Computed values

HSEsol gives Ir3NiSi2 (space group P-4m2) a theoretical VBM–CBM gap of 0.0 eV. PBEsol gives Be2Zn3S2Se3 (space group R3m) a theoretical VBM–CBM gap of 1.9 eV. LDA predicts that PbGeCl2I2 (space group P-1) (with the lattice vectors of SnPbCl2I2) has a theoretical VBM–CBM gap of 2.2 eV. HSE12s gives NaInTe2 (space group P-4m2) a theoretical VBM–CBM gap of 1.4 eV. GW (G0W0 from HSE06) gives Cs2MgPbTe4 (space group I-42m) a theoretical VBM–CBM gap of 1.5 eV. optB88-vdW predicts that CsY2TlSe4 (space group P-6m2) (+1% uniaxial deformation along [0001]) has a theoretical VBM–CBM gap of 1.6 eV. PBEsol gives Cs2AgTaSe4 (space group Fddd) (+2% uniaxial strain along [010], other dimensions held) a theoretical VBM–CBM gap of 2.1 eV. HSE06 predicts that KInO2 (space group P6_3/mmc) (with the lattice vectors of KRhO2) has a theoretical VBM–CBM gap of 4.6 eV. PBEsol predicts that ScZrNi4Al2 (space group P-6m2) has a theoretical VBM–CBM gap of 0.0 eV. SCAN gives MgAg2SiTe4 (space group I-42m) (-3% biaxial strain in the (100) plane) a theoretical VBM–CBM gap of 0.8 eV. r2SCAN+D3(BJ) gives Sr2LaNbO6 (space group R-3) a theoretical VBM–CBM gap of 3.8 eV. PBEsol predicts that SrPbC4N4S4 (space group C2) has a theoretical VBM–CBM gap of 2.8 eV. r2SCAN+D3(BJ)-ATM gives BaIr2BP (space group I4mm) a theoretical VBM–CBM gap of 0.0 eV. PBEsol predicts that VPd2Ag (space group Fmmm) has a theoretical VBM–CBM gap of 0.0 eV. LDA gives AlCu3 (space group Pmmm) a theoretical VBM–CBM gap of 0.0 eV. vdW-DF2 predicts that Y2S3 (space group Fddd) has a theoretical VBM–CBM gap of 1.9 eV. Experimentally, Y2S3 (monoclinic, P21/m) has a band gap of 2.58 eV. PBEsol predicts that Sr2In2PAs (space group P-6m2) has a theoretical VBM–CBM gap of 0.0 eV. HSE06 predicts that Cd4SSe2Te (space group C2/m) has a theoretical VBM–CBM gap of 0.0 eV. rVV10 gives rhombohedral Se (space group R-3) a theoretical VBM–CBM gap of 0.9 eV. Experiment gives it a band gap of 1.9 eV (rhombohedral (Se6 rings)). HISS+SOC gives MgHg4Se4Te (space group I-4m2) a theoretical VBM–CBM gap of 0.4 eV. r2SCAN predicts that BaCaSe2 (space group P63/mmc) has a theoretical VBM–CBM gap of 2.2 eV. MS-PBEl predicts that NbTaAl6 (space group P4/mmm) has a theoretical VBM–CBM gap of 0.0 eV. r2SCAN gives Na2SnH6 (space group Fm-3m) a theoretical VBM–CBM gap of 1.0 eV. HISS predicts that CdInGaSnAs4 (space group I-4) has a theoretical VBM–CBM gap of 0.9 eV.